ZnSeBr in P2/m was studied in r²SCAN+rVV10, where its theoretical energy band gap equals 1.84 eV.
CsAgZnSe$_{2}$ in #67 was studied in HSE06, where its theoretical energy band gap equals 2.84 eV.
NaGeS2 in P2/m was studied in HSE06, where its theoretical energy band gap equals 2.02 eV.
Within HSE06, Ca4Pu3RuN8 in R-3m is found to have a theoretical energy band gap of 0.00 eV.